Q: What does r2SCAN+rVV10+SOC give for ZrPtS3Te [P3m1] (+0.5% equibiaxial strain in (0001))?
A: The atomic volume is 23 Å³/atom.

Task: estimate the PET-OMAD-S (machine-learned potential) result for Pt2Zn5Au [I4/mmm].
Answer: atomic volume 14 Å³/atom

Task: estimate the HISS result for Ca2ZnNi2 [C2/m].
Answer: atomic volume 19 Å³/atom

Q: What does HSE give for Pb2MgSnSe4 [P2/m] (+1.5% strain applied along the [010] axis)?
A: The atomic volume is 27 Å³/atom.